AlAg₅ (space group P4/mmm), +1.5% uniaxial strain along [100] by PET-OMAD-S (machine-learned potential) (remark: without LO-TO splitting) => highest-frequency Γ mode without LO–TO splitting 267 cm⁻¹
Zn₂CdS₃ (space group P3m1), +0.8% biaxial strain in the (11-20) plane by GLLB-SC => electron effective mass m* 0.19 m₀
Al5B2P2Sb5 (space group R3m) by PET-MAD-S 1.6 (machine-learned potential) => average volume per atom 23.8 Å3/atom
VPtTe₃S (space group P3m1) by r²SCAN+D3(BJ) => elastic stiffness constant C13 28.63 GPa, elastic stiffness constant C33 46.03 GPa, elastic stiffness constant C44 19.47 GPa, maximum site-projected spin moment 1.905 μB, polycrystalline Poisson's ratio ν (Hill average) 0.296